Calculations on the surface dissociation step CH(ad) → C(ad) + H(ad) on CoSi₂(110), Co/Si termination with harmonic transition-state theory on optB88-vdW//rev-vdW-DF2 (remark: the same calculation in rev-vdW-DF2 missed its lab check on barriers) yield a log10 of the forward rate coefficient in s⁻¹ at 200 °C of -4.6, a log10 of the forward rate coefficient in s⁻¹ at 300 °C of -1.4, a log10 of the forward rate coefficient in s⁻¹ at 400 °C of 0.8 and a log10 k_b (s⁻¹ per site, unit coverages) at 300 °C of 5.8. With harmonic transition-state theory on rev-vdW-DF2, we obtain for AlH(CH₃)₂I* + TiI₃* -> Ti(CH₃)I₃* + AlH(CH₃)I* on γ-TiAl(110) with Al termination (remark: this method missed its lab check on barriers; an adsorbate has partly split; only an estimate, as no saddle converged) a lg(k_f/s⁻¹) at 200 °C, site-normalised, unit coverages of 10.0, a lg(k_f/s⁻¹) at 300 °C, site-normalised, unit coverages of 10.4 and a lg(k_f/s⁻¹) at 400 °C, site-normalised, unit coverages of 10.7. Calculations on the surface reaction Si₂H₆_ads → SiH₃SiH₂_ads + H_ads on Mo(110) with 4.5 × 10¹⁴ cm⁻² of preadsorbed N(CH₃)₂ (1.12 nm² cell) with harmonic transition-state theory on rev-vdW-DF2 (remark: this method missed its lab check on clean surfaces' barriers; it may split as it lands; the saddle is mainly another motion than the bond's breaking) yield a log10 of the forward rate coefficient in s⁻¹ at 200 °C of 1.5, a log10 of the forward rate coefficient in s⁻¹ at 300 °C of 3.1 and a log10 of the forward rate coefficient in s⁻¹ at 400 °C of 4.3. Calculations on *Ir(CH₂CHCCH₂) → *Ir + *CH₂CHCCH₂ on Ir(111) with harmonic transition-state theory on r²SCAN+rVV10//rev-vdW-DF2 (remark: the same calculation in rev-vdW-DF2 missed its lab check on barriers) yield a log10 of the forward rate coefficient in s⁻¹ at 200 °C of 7.1, a log10 of the forward rate coefficient in s⁻¹ at 300 °C of 8.0, a log10 of the forward rate coefficient in s⁻¹ at 400 °C of 8.7 and a log10 k_b (s⁻¹ per site, unit coverages) at 300 °C of 7.6. Calculations on on Co(0001), the step Co(CH₃NC(CH₃)NCH₂)(a) → Co(a) + CH₃NC(CH₃)NCH₂(a) with harmonic transition-state theory on rev-vdW-DF2 (remark: this method missed its lab check on barriers) yield a log10 of the forward rate coefficient in s⁻¹ at 200 °C of 6.5, a log10 of the forward rate coefficient in s⁻¹ at 300 °C of 7.5, a log10 of the forward rate coefficient in s⁻¹ at 400 °C of 8.2 and a log10 k_b (s⁻¹ per site, unit coverages) at 300 °C of 10.1. With harmonic transition-state theory on r²SCAN+rVV10//rev-vdW-DF2, we obtain for H elimination from adsorbed cyclo[CCHCHCHCHCH] to adsorbed cyclo[CCCHCHCHCH] plus adsorbed H on the Si-terminated Mo₃Si(110) surface (remark: the same calculation in rev-vdW-DF2 missed its lab check on barriers) a log10 of the forward rate coefficient in s⁻¹ at 200 °C of 5.7, a log10 of the forward rate coefficient in s⁻¹ at 300 °C of 7.1, a log10 of the forward rate coefficient in s⁻¹ at 400 °C of 8.0 and a log10 k_b (s⁻¹ per site, unit coverages) at 300 °C of 9.5. With harmonic transition-state theory on r²SCAN+rVV10//rev-vdW-DF2, we obtain for hfac ligand transfer from BHOC(CF₃)(CHC(CF₃)(O))* to the Rh(111) surface to give BH* (hfac: hexafluoroacetylacetonate) (remark: the same calculation in rev-vdW-DF2 missed its lab check on barriers; the slab's lower magnetic state isn't used) a log10 of the forward rate coefficient in s⁻¹ at 200 °C of -1.6, a log10 of the forward rate coefficient in s⁻¹ at 300 °C of 1.0, a log10 of the forward rate coefficient in s⁻¹ at 400 °C of 2.9 and a log10 k_b (s⁻¹ per site, unit coverages) at 300 °C of 6.4. Calculations on the reaction Ta(C2H5)I4* + H* → TaI4* + C2H6* on Al-terminated Al3Ta(110) with harmonic transition-state theory on optB88-vdW//rev-vdW-DF2 (remark: the same calculation in rev-vdW-DF2 missed its lab check on barriers) yield a lg(k_f/s⁻¹) at 200 °C, site-normalised, unit coverages of 4.7, a lg(k_f/s⁻¹) at 300 °C, site-normalised, unit coverages of 6.1, a lg(k_f/s⁻¹) at 400 °C, site-normalised, unit coverages of 7.1 and a log10 k_b (s⁻¹ per site, unit coverages) at 300 °C of -9.1.